We ran PBEsol on HSE06 geometries on the point defect Co_Hf in HZO (space group Pc) (polar orthorhombic phase, Hf and Zr in alternate (001) planes, charge -2, spin 3/2, about C1 symmetry, nucleus: Hf with 7 O at 2.04 to 2.30 Å, 3.71 Å from the atom with the most spin) (remark: hardly checked against measurements for such a metal; the isotropic part lacks core polarization) and found that its isotropic component of the ¹⁷⁷Hf hyperfine tensor is 1.31 MHz and its axial part (A∥ − A_iso)/2 of the ¹⁷⁷Hf hyperfine tensor is 0.17 MHz. When Ir on Hf's site in monoclinic HfO2 (space group P21/c) (charge 0, spin 1/2, about C1 symmetry, nucleus: Hf with 7 O at 2.04 to 2.22 Å, 3.18 Å from the atom with the most spin) is calculated with r²SCAN on HSE06 geometries (remark: hardly checked against measurements for such a metal; the isotropic part lacks core polarization), the isotropic component of the ¹⁷⁷Hf hyperfine tensor is 20.6 MHz and the axial part (A∥ − A_iso)/2 of the ¹⁷⁷Hf hyperfine tensor is 1.06 MHz. We ran PBEsol on HSE06 geometries on a N_O-B_Si pair in hafnon (hafnium silicate) (charge +3, spin 1/2, about C1 symmetry, nucleus: Hf with 8 O at 2.00 to 2.43 Å, 3.32 Å from the atom with the most spin) (remark: the isotropic part lacks core polarization) and found that its isotropic component of the ¹⁷⁷Hf hyperfine tensor is 25.7 MHz and its axial part (A∥ − A_iso)/2 of the ¹⁷⁷Hf hyperfine tensor is 3.34 MHz.